Computed values

tetradymite-type Sb₂SeTe₂ (space group R3̄m), +1.2% uniaxial strain along [0001] / PET-MAD-S 1.6+D3(BJ) (machine-learned potential) / min. optical phonon freq. at Γ (imag. as negative) 43.71 1/cm
In₃GaSe₂S₂ (space group P3m1) / PET-MAD-S 1.6+D3(BJ) (machine-learned potential) / min. optical phonon freq. at Γ (imag. as negative) 20.25 1/cm
wurtzite GaP (space group P63mc) / MACE-MPA-0 (machine-learned potential) / min. optical phonon freq. at Γ (imag. as negative) 83.63 1/cm
zinc-blende HgSe (space group F-43m), -1.2% biaxial strain in the (111) plane / r²SCAN / min. optical phonon freq. at Γ (imag. as negative) 118.8 1/cm